compound  symmetry  system  theory  d(N–W) at the defect [Å]  net integrated spin magnetization [Bohr magnetons]
ordered Hf₀.₅Zr₀.₅O₂  Pc, No. 7  W_Hf-N_O, polar orthorhombic phase, Hf and Zr in alternate (001) planes, charge 0, at a 3-fold site of O, C1 symmetry  r2SCAN meta-GGA  1.779  1